Simulation summary

## a free-standing (101) film of 5 cation layers cut from tetragonal (P42/nmc) HfO2, indexed on a 3.6 × 3.6 × 5.2 Å cell, with 3 HCl taken up on each face per 45 Å² cell
LDA on r²SCAN+rVV10 geometries results
remark: not checked against measurements; it may have no barrier to the lower form; only metastable
surface energy per unit area (mean of both faces, relative to the crystal and free HCl at 0 K): -0.2 J m-2
E_form from bulk monoclinic P21/c and free molecular HCl at 0 K: 72.2 meV per cation
adsorption energy per HCl relative to the bare film (negative if favorable): -1.515 eV

## Pbcn ZrO2 (100) slab in vacuum (6 cation layers), indexed on a 5.0 × 5.6 × 5.2 Å cell, with 1 H2O taken up on each face per 29 Å² cell
PBEsol on r²SCAN+rVV10 geometries results
remark: the same calculation in r2SCAN+rVV10 missed its lab check; the Pbcn crystal isn't quite a minimum
surface energy per unit area (mean of both faces, relative to the crystal and free H2O at 0 K): 0.7 J m-2
adsorption energy per H2O relative to the bare film (negative if favorable): -2.118 eV

## unsupported (101) nanosheet comprising 5 cationic layers of t-Hf0.5Zr0.5O2 (P42/nmc), indexed on a 3.6 × 3.6 × 5.2 Å cell, Hf and Zr in alternate planes, with 4 H2O taken up on each face per 45 Å² cell
r²SCAN on r²SCAN+rVV10 geometries results
remark: the same calculation in r2SCAN+rVV10 missed its lab check; it may have no barrier to the lower form; only metastable
surface energy per unit area (mean of both faces, relative to the crystal and free H2O at 0 K): -0.3 J m-2
adsorption energy per H2O relative to the bare film (negative if favorable): -1.124 eV

## Ru [P63/mmc], (4-1-30) surface, unreconstructed, terrace ending in a close pair of planes, vicinal to (10-10), second lowest-energy edge termination in PBEsol, whose least coordinated atom is Ru with 5 neighbours
LDA on rescaled PBEsol geometries results
remark: not checked against measurements
surface energy per unit area: 3.9 J m-2

## 8-cation-layer unsupported (100) slab of anatase TiO2 (space group I41/amd), 2×1 cell, with 4 × (O replaced by NH) on each face per 72 Å² cell
one-shot HSE06 on r²SCAN+rVV10 orbitals and geometries results
remark: not checked against measurements
surface energy per unit area (mean of both faces, relative to the crystal and free NH3 and H2O at 0 K): 1.5 J m-2
surface functionalization energy per O replaced by NH (from the bare film, reactant NH3, byproduct H2O, negative if downhill): 0.889 eV